We ran HSE06-D3(BJ)//r2SCAN+rVV10 on the etch reaction ZrF4(s) + 3 C2H6(g) → ZrF(C2H5)3(g) + 3 HF(g) of ZrF₄ bulk phase (C2/c) (remark: only r2SCAN+rVV10 has a lab check's verdict) and found that its overall energy of reaction per atom etched is 9.57 eV.